Computed values

Mg3RuW4O16(010) slab in P2/c, No. 13, on: cation by r2SCAN+U => adsorption energy for CO bound to a cationic metal or metalloid centre -2.74 eV, adsorption energy for H2O bound to a cationic metal or metalloid centre -1.35 eV, adsorption energy difference (CO minus H2O) at a metal or metalloid cation site -1.40 eV